DFT results

CaVCrB6 [Imm2]
functional: r2SCAN
crystal density: 4.086 g/cm^3
avg. NN distance rNN: 1.959 Å
lattice parameter a: 3.053 Å
b-axis lattice constant: 6.686 Å
cell length c: 8.277 Å
mean nearest-neighbour (NN) distance of chromium for a coordination number of 10: 2.181 Å

(100)-oriented Ti4N3 surface [I4/mmm, no. 139], 8.4 Å film
functional: r2SCAN
vacuum work function: 2.91 eV

delafossite CoPdO2, cadmium on the cobalt site (Cd_Co), 1 in 7
functional: r2SCAN
remark: doubtful
substitutional energy: 2.87 eV

CdMgSTe [Pmm2, no. 25], neutral sulfur-on-tellurium antisite (S_Te), 32-atom cell, from the pure elements
functional: optB88-vdW
remark: doubtful: it includes the strain energy of another functional's geometry
formation enthalpy: -1.12 eV

Pd2PtBa4 [I-42d, no. 122], neutral palladium-on-platinum antisite (Pd_Pt), 28-atom cell, from the pure elements
functional: LDA
remark: doubtful: it includes the strain energy of another functional's geometry
formation enthalpy: 0.32 eV

LuLiS2 [I4_1/amd, no. 141]
functional: MACE-MPA-0 (machine-learned potential)
remark: without LO-TO splitting
highest-frequency Γ mode without LO–TO splitting: 282 cm-1

AlTi4SiC2 [P-6m2, no. 187], hafnium on the titanium site (Hf_Ti) (site 1 of 2), 1 in 16
functional: HSE06
DOS within ~0.4 eV of EF: 0.299 states/eV per atom

L10 PtCo [P4/mmm, no. 123], gallium on the platinum site (Ga_Pt), 1 in 16
functional: PET-OMat-S (machine-learned potential)
substitutional energy: -0.34 eV

(100)-oriented Cu2MgSiSe4 surface [I-42m, no. 121], 8.5 Å film
functional: GAM
remark: doubtful: the cells may differ in a second way, such as a distortion that only some of them made, so their differences needn't come from the stated change
CBM depth below vacuum: 4.45 eV

Ni3Pt2B2 [C2/m, no. 12]
functional: r2SCAN+rVV10
DOS within ~0.4 eV of EF: 0.559 states/eV per atom

Cu2Au8Mn, (110)-cut slab, about 8 Å thick (on the ordered crystal's own axes)
functional: BEEF-vdW
vacuum work function: 5.00 eV

Zn3BeSe2S2 [Cmm2, no. 35]
functional: HSE06
crystal density: 4.452 g/cm^3
avg. NN distance rNN: 2.258 Å
lattice parameter a: 7.643 Å
b-axis lattice constant: 7.694 Å
cell length c: 5.420 Å
mean nearest-neighbour (NN) distance of selenium for a coordination number of 4: 2.392 Å

(11-20)-oriented BiSnCuCo surface [P3m1, no. 156], 6.1 Å film
functional: r2SCAN+rVV10
computed E_gap: 0.00 eV

Al3FeSc12 [P4/mmm, no. 123]
functional: PBEsol+DMFT
largest persistent d-electron local moment in the paramagnet: 1.351 μ_B
maximum instantaneous local moment of a d shell: 2.225 μ_B

Cu2YCa2 [P4/mbm, no. 127], cobalt on the copper site (Co_Cu), 1 in 12
functional: r2SCAN+rVV10
DOS within ~0.4 eV of EF: 0.705 states/eV per atom

Nb2CN [P-6m2, no. 187], chlorine on the carbon site (Cl_C), 1 in 8
functional: HSE03
DOS within ~0.4 eV of EF: 0.296 states/eV per atom